Simulation summary

| Crystal | Symmetry | System | Method | Remark | Result |
|---|---|---|---|---|---|
| cyclo[CH2CH2CH2CHCH2CH2CHCH] adsorbed on Ir(211) | - | - | optB88-vdW//rev-vdW-DF2 | the same calculation in rev-vdW-DF2 missed its lab check | formation energy (reference species: CH$_4$(g), H$_2$(g)) 4.94 eV |
| gas-phase ion-pair formation e⁻ + Si(OMe)3(O2CH) → Si(OMe)2(O2CH)⁺ + OCH3⁻ + e⁻ | - | - | ωB97M-V//ωB97X-D3(BJ) | not checked against measurements | thermodynamic threshold energy at 0 K 9.44 eV |
| La-doped antipolar orthorhombic Pbca Hf$_{0.5}$Zr$_{0.5}$O$_2$ with 6.25% La on the cation sites and 1.56% charge-compensating O vacancies on the O sites | - | in-plane cell vectors of the polar phase's (111) plane scaled by +2% biaxial strain, own orientation of lowest energy, one special quasi-random Hf$_{15}$Zr$_{15}$La$_2$O$_{63}$ cell | r2SCAN+rVV10 | - | average effective coordination number of O 3.3; mean bond distance of O to its bonded neighbours 2.155 Å |
| solid C2H10BN (SMILES [BH3-][NH+](C)C) | - | molecular solid crystallizing in P21/c, primitive cell containing 4 formula units | rev-vdW-DF2 | this method missed its lab check on differences between like compounds | zero-point energy change on sublimation -4.1 kJ mol⁻¹ |
| bare Cu(111) surface | - | reaction [C2F3O2]* + Ru(tmm)(CO)3 → [C2F3O2]Ru(tmm)(CO)2* + CO (Ru(tmm)(CO)3 = tricarbonyl(trimethylenemethane)ruthenium) at a full inhibitor layer of CF3COOH (bound by CF3COOH → C2O2F3* + ½ H2; 6.1 per nm²), 1.48 nm² supercell, gas pressure 10 Pa | transition-state theory on r2SCAN+rVV10 | not checked against measurements; with estimated vibrations | k$_B$ T² d ln k$_{des}$/dT for the gaseous product at 250 °C 0.18 eV; log10 of the product desorption prefactor in s⁻¹ (250 °C) 14.0; log10(k$_{des}$/s⁻¹) of the gaseous product at 250 °C 12.3 |
| solid Zn(C8H16NS2)2 (C8H16NS2 has SMILES CCCN(C(=S)[S-])C(C)CC) | - | molecular crystal in P21/c with Z = 4 in the primitive cell, ordered approximant of a disordered structure | r2SCAN-D4//rev-vdW-DF2 | the same calculation in rev-vdW-DF2 missed its lab check on differences between like compounds; melting and decomposition are ignored; this method overstates metal-organics' vapor pressures, on average over tenfold | log10(p$_{vap}$/Pa) at 25 °C -6.2; log10(p$_{vap}$/Pa) at 175 °C 2.7; log10(p$_{vap}$/Pa) at 225 °C 4.5; log10(p$_{vap}$/Pa) at 275 °C 5.9; T$_{sub}$ at a vapor pressure of 1 Torr 434 K |
| ferroelectric lithium tantalate | #161 | W interstitial, Δμ$_i$ = 0 for all elements, relative to the elemental phases | HSE | a lower state may be missing; the guest may have taken a host atom's site; a hybrid suits this metal reservoir poorly; not checked against measurements | E$_f$(q = +5, E$_F$ = E$_{VBM}$) -14.97 eV; E$_f$(q = +4, E$_F$ = E$_{VBM}$) -11.59 eV; E$_f$(q = +3, E$_F$ = E$_{VBM}$) -7.73 eV; E$_f$(q = +2, E$_F$ = E$_{VBM}$) -3.50 eV |
| free-standing rock-salt (Fm-3m) MgO(110) slab with 10 cation layers | - | 2×2 cell, with 2 × (O replaced by 2 F) on each face per 50 Å² cell | r2SCAN+rVV10 | not checked against measurements | cation interlayer relaxation Δd_1,2 vs. bulk (counted from the surface inward, top and bottom averaged) 1.1 %; cation interlayer relaxation Δd_2,3 vs. bulk (counted from the surface inward, top and bottom averaged) -0.5 %; cation interlayer relaxation Δd_3,4 vs. bulk (counted from the surface inward, top and bottom averaged) 0.6 %; cation interlayer relaxation Δd_4,5 vs. bulk (counted from the surface inward, top and bottom averaged) -0.3 %; cation interlayer relaxation Δd_5,6 vs. bulk (counted from the surface inward, top and bottom averaged) 0.4 % |